In<sub>7</sub>CdBa<sub>2</sub> (P-4m2, No. 115)
functional: mBEEF
average volume per atom: 30.0 Å³ per atom

Hf2Nb2WC5 (R3m), at 1.5 GPa
functional: DFT-r2SCAN
unit-cell edge length a: 3.187 Å
c: 78.00 Å
ρ<sub>calc</sub>: 11.43 g/cm^3
average nearest-neighbour interatomic distance: 2.239 Å
minimum first-shell distance around Nb: 2.224 Å
maximum distance from Nb to its first-shell neighbors: 2.267 Å

HfTa3 (Fm-3m)
functional: DFT (LDA)
average volume per atom: 17.9 Å³ per atom

Ga<sub>2</sub>NiSc<sub>2</sub> (Amm2, No. 38)
functional: MACE-MPA-0 (machine-learned potential)
formation energy from the elements: -0.60 eV atom⁻¹

Cs2K2HfSe4 (C222)
functional: DFT-PBEsol
remark: without LO-TO splitting
highest phonon wavenumber at q = 0 (without LO–TO splitting): 240 cm-1

hcp Ru
functional: DFT-HSE06
remark: doubtful
average Fermi velocity: 9.345 10⁵ m/s

InAu<sub>2</sub>Gd<sub>2</sub> (P4/mbm, No. 127)
functional: DFT-HSE06
remark: doubtful
spin polarization P close to the Fermi level: -17.54 %

VSrF<sub>6</sub> (R-3m, No. 166), AFM stacking of FM (10-11) layers
functional: B3LYP
magnetic moment: 0.00 μ_B/atom

Pt2NiAgAl6 (P3m1)
functional: DFT-PBEsol
average volume per atom: 15.6 Å³ per atom

ordered Hf<sub>2</sub>Te<sub>2.5</sub>S<sub>0.5</sub> (C2/m, No. 12)
functional: DFT-PBEsol
formation energy from the elements: -0.94 eV atom⁻¹

MgMn2Sn2O5 (Cm)
functional: DFT (LDA)
remark: not the ground state
largest atomic spin magnetic moment: 4.592 μB

MoLa<sub>6</sub>O<sub>12</sub> (R-3, No. 148)
functional: DFT (LDA)
remark: doubtful: it includes the strain energy of another functional's geometry
formation energy from the elements: -3.42 eV atom⁻¹

BaTiRuO6 (P-31c)
functional: DFT-r2SCAN
magnetic moment: 0.22 μ_B/atom

Ag<sub>3</sub>GeF<sub>7</sub> (R3m, No. 160), constrained to the Ag<sub>3</sub>TiF<sub>7</sub> lattice
functional: DFT-HSE06
electron effective mass m*: 0.48 m0

ZnGaInO<sub>4</sub> (R3m, No. 160)
functional: DFT-r2SCAN
theoretical energy gap: 1.72 eV
measured: ZnGaInO4 (R-3m): band gap 3.5 eV (single crystal)

ZnCaO<sub>2</sub> (Pmmn, No. 59), -1.2% (001) biaxial strain
functional: DFT-PBEsol
E(ε) − E(0): 3.143 meV atom⁻¹
average in-plane stress (tensile positive): -3.395 GPa

Cd2Al2Se3Te2 (P-3m1)
functional: PET-OMAD-S+D3(BJ) (machine-learned potential)
remark: without LO-TO splitting
highest phonon wavenumber at q = 0 (without LO–TO splitting): 458 cm-1

NbNa<sub>3</sub>S<sub>2</sub>Se<sub>2</sub> (Cmm2, No. 35)
functional: PET-OMat-S (machine-learned potential)
remark: without LO-TO splitting
highest phonon wavenumber at q = 0 (without LO–TO splitting): 426 cm-1

Pd<sub>2</sub>W<sub>3</sub> (I4/mmm, No. 139), constrained to the Nb<sub>3</sub>Pd<sub>2</sub> lattice
functional: SCAN
density of states within about 0.2 eV of the Fermi energy: 0.728 states/eV per atom

L10 RhMn (P4/mmm, No. 123), constrained to the VRh lattice
functional: DFT-PBEsol
magnetic moment: 1.44 μ_B/atom

ordered Hf<sub>0.5</sub>Ti<sub>0.5</sub>F<sub>3</sub> (Fm-3m, No. 225)
functional: TPSS
density of states within about 0.2 eV of the Fermi energy: 0.752 states/eV per atom
spin polarization P close to the Fermi level: 100 %
largest atomic spin magnetic moment: 1.593 μB

Hf3S4Te2 (C2/m)
functional: HSE06+D3(BJ)
average volume per atom: 24.5 Å³ per atom

TaRhCo4 (F-43m)
functional: MACE-MPA-0 (machine-learned potential)
polycrystalline longitudinal elastic wave velocity v<sub>l</sub>: 5.649 km/s
S-wave velocity of the polycrystalline material: 2.881 km/s
Θ<sub>D</sub> (elastic): 414.4 K

Ga<sub>2</sub>Cu<sub>4</sub>AgLiS<sub>8</sub> (Amm2, No. 38)
functional: DFT-PBEsol
average volume per atom: 18.7 Å³ per atom